{"compound": "monoclinic Nb4TeSe3S4", "space_group": "Pm, monoclinic", "method": "r²SCAN+D3(BJ)", "remark": "doubtful: it includes the strain energy of another functional's geometry", "enthalpy of mixing ΔH_mix from the R3m end members NbSeS and NbTeS [meV/atom]": -2.518}